| compound | symmetry | case | method | remark | result |
|---|---|---|---|---|---|
| B6Hf2Mg | P6/mmm, No. 191 | - | DFT-PBEsol | - | V/N 9.6 Å³/atom |
| La4LiPd3 | Pmm2, No. 25 | on the lattice of La4Au3Li | hybrid DFT (HSE06) | - | density of states N(E) averaged over approximately EF ± 0.2 eV 0.710 states/eV per atom |
| GeHfNi4Zn2 | P4/mmm, No. 123 | - | MACE-MPA-0 (machine-learned potential) | doubtful: it relaxed to a cell whose proportions differ from the given one's by over 8% | bulk modulus B 147 GPa |
| C5H5NS3 | P-1, No. 2 | - | rVV10 | - | calculated Eg^dir 1.697 eV |
| Al4Cu2Fe | I4/mmm, No. 139 | - | DFT (r2SCAN) | - | V/N 13.7 Å³/atom |
| Co3TiW | Cc, No. 9 | - | DFT-PBEsol | - | crystallographic density Dx 11.08 g/cm³; average nearest-neighbor distance 2.359 angstrom; lattice parameter a 5.215 angstrom; b-axis length 8.101 angstrom; lattice constant c 6.344 angstrom; β (conventional cell) 114.0 ° |
| In8Mn3Nb | P3m1, No. 156 | at 10 GPa | DFT-PBEsol | - | density of states N(E) averaged over approximately EF ± 0.4 eV 0.479 states/eV per atom; spin polarization ratio near the Fermi energy -12.56 %; largest single-site spin moment (m_max) 3.604 Bohr magnetons |
| LaLuAl2O6 | P4/mmm | - | rev-vdW-DF2 | - | calculated Eg^dir 3.464 eV |
| As2FeV | Pmc21, No. 26 | - | optB86b-vdW | - | density of states N(E) averaged over approximately EF ± 0.2 eV 0.942 states/eV per atom; spin polarization ratio near the Fermi energy 7.94 %; largest single-site spin moment (m_max) 1.467 Bohr magnetons |
| BiCa2O6Ti | R3, No. 146 | on the lattice of Ca2SnBiO6 | DFT (r2SCAN) | - | spectral reflectance at 589 nm 18.57 %; refractive index n (λ = 589 nm) 1.731; imaginary part of the refractive index at 589 nm 1.022; refractive index n (λ = 193 nm) 1.934; imaginary part of the refractive index at 193 nm 1.250 |
| Au2Ir3 | R-3m, No. 166 | - | BLYP | - | density of states N(E) averaged over approximately EF ± 0.2 eV 1.040 states/eV per atom |
| CS2 | P42/mnm, No. 136 | at 6 GPa | rVV10 | - | V/N 19.0 Å³/atom |